DFT results

Compound  Case  Theory  Remark  Zn 2p core-level shift (CLS) from the mean Zn binding energy in the pristine film [eV]
amorphous InGaZnO4 with a low mass density of 5.53 g cm⁻³  Zn atom (with a share of the trapped electrons; neighbours O at 1.94, 1.99 and 1.99 Å; nearest metal Ga at 2.55 Å; 1.75 Å from the defect) at an O vacancy (charge 0; the missing O was bonded to 1 In, 1 Ga and 2 Zn; nearest metals Ga at 1.6 Å, Zn at 1.8 Å, In at 2.2 Å, Zn at 2.6 Å and Ga at 3.5 Å)  r2SCAN ΔSCF  not checked against measurements; a learned potential made the glass  -0.15
indium zinc oxide (amorphous, 1 In per 3 Zn)  Zn atom (with a share of the trapped electrons; neighbours O at 1.95, 1.97 and 2.10 Å; nearest metal Zn at 2.37 Å; 2.16 Å from the defect) at interstitial H (charge -1; as a hydroxyl; nearest metals Zn at 2.0 Å, Zn at 2.2 Å, Zn at 2.6 Å, In at 2.6 Å and Zn at 2.7 Å)  HSE06 ΔSCF on r2SCAN geometries  not checked against measurements; a learned potential made the glass; it may ionize in a larger cell; metals trap two of the electrons, and in HSE06 such forms are almost never as stable as charge +1; without the cell's charged background, about 0.2 eV higher per unit of positive charge  -0.80
amorphous In-Zn oxide (In:Zn = 1:5)  Zn atom (neighbours O at 1.95, 1.99 and 2.01 Å; H at 1.63 Å; nearest metal Zn at 2.81 Å; 1.63 Å from the defect) at an O vacancy holding one H (charge -1; as H on metal; the missing O was bonded to 4 Zn; nearest metals Zn at 1.8 Å, Zn at 1.9 Å, Zn at 2.2 Å, Zn at 2.8 Å and Zn at 3.4 Å)  HSE06 ΔSCF on r2SCAN geometries  not checked against measurements; a learned potential made the glass; it may ionize in a larger cell; metals trap two of the electrons, and in HSE06 such forms are almost never as stable as charge +1; without the cell's charged background, about 0.2 eV higher per unit of positive charge  -0.13
amorphous In-Ga-Zn oxide (In:Ga:Zn = 1:1:4)  Zn atom (neighbours O at 1.94, 1.98 and 2.01 Å; H at 1.62 Å; nearest metal Zn at 2.88 Å; 1.62 Å from the defect) at an O vacancy holding one H (charge -1; as H on metal; the missing O was bonded to 1 In and 3 Zn; nearest metals Zn at 1.6 Å, Zn at 1.8 Å, In at 2.0 Å, Zn at 2.1 Å and Zn at 3.5 Å)  LAK ΔSCF on r2SCAN geometries  not checked against measurements; a learned potential made the glass; it may ionize in a larger cell; metals trap two of the electrons, and in HSE06 such forms are almost never as stable as charge +1; without the cell's charged background, about 0.2 eV higher per unit of positive charge  -0.04
amorphous mixed oxide of indium, gallium and zinc in the atomic proportions 4:2:3  Zn atom (with a share of the trapped electrons; neighbours O at 1.93, 1.95 and 2.08 Å; nearest metal Ga at 2.53 Å; 1.68 Å from the defect) at an O vacancy (charge 0; the missing O was bonded to 1 In, 1 Ga and 1 Zn; nearest metals Ga at 1.6 Å, Zn at 1.7 Å, In at 2.3 Å, In at 3.0 Å and Zn at 3.1 Å)  r2SCAN ΔSCF  not checked against measurements; a learned potential made the glass  -0.17